Simulation summary

Within binary-encounter-Bethe (BEB) theory on G0W0 levels//ωB97X-D3(BJ), gaseous CClI3 (name: chlorotriiodomethane) (remark: not checked against measurements) is found to have a σ_ion (total, electron impact, 10 eV) of 0.277 Å², a σ_ion (total, electron impact, 12 eV) of 2.37 Å², a σ_ion (total, electron impact, 15 eV) of 6.21 Å², a σ_ion (total, electron impact, 20 eV) of 11.7 Å², a σ_ion (total, electron impact, 30 eV) of 18.0 Å² and a σ_ion (total, electron impact, 50 eV) of 21.7 Å².